Calculations on the reaction CCHCH2CCCHCHC* → CCH2CHC* + CCHCHC* on Rh(211) precovered with 5.6 O per nm² (1.07 nm² cell) with r2SCAN+rVV10//rev-vdW-DF2 (remark: the same calculation in rev-vdW-DF2 missed its lab check on clean surfaces' barriers; the surface itself rearranges; the layer rearranges into a higher form than its reference, and a lower one may exist; the barrier may be too high, as the path starts above the reactants' lowest state; the saddle has no imaginary mode on a rigid slab; the search may have missed a lower arrangement of the layer; the slab's lower magnetic state isn't used) yield an activation barrier from the adsorbed reactant of 1.53 eV.

With optB88-vdW//rev-vdW-DF2, we obtain for the reaction Ru(hfac)2(CO)2* → Ru(CF3C(O)CC(CF3)O)(hfac)(CO)2* + H* on Ru(0001) precovered with 5.0 O per nm² (1.59 nm² cell, hfac: hexafluoroacetylacetonate) (remark: the same calculation in rev-vdW-DF2 missed its lab check on clean surfaces' barriers; the barrier may be too high, as the path starts above the reactants' lowest state) an activation barrier from the adsorbed reactant of 1.41 eV and an energy of the transition state less that on the clean surface, both relative to the gas of 1.28 eV.

With optB88-vdW//rev-vdW-DF2, we obtain for chd* → cyclo[CH2CHCHCHCHCH]* + H* on the (110) facet of Mo precovered with 5.3 Br per square nanometre (1.12 nm² cell, chd: 1,3-cyclohexadiene) (remark: the same calculation in rev-vdW-DF2 missed its lab check on clean surfaces' barriers; the layer rearranges into a higher form than its reference, and a lower one may exist) an activation barrier from the adsorbed reactant of 0.29 eV and an energy of the transition state less that on the clean surface, both relative to the gas of 1.21 eV.

Calculations on the reaction Ir(CH2CHCH2)3* → Ir(CH2CHCH2)2(CH2CHCH)* + H* on Ir(111) precovered with 5.6 CO per nm² (1.61 nm² cell) with rev-vdW-DF2 (remark: this method missed its lab check on clean surfaces' barriers; the barrier may be too high, as the path starts above the reactants' lowest state) yield an activation barrier from the adsorbed reactant of 0.77 eV.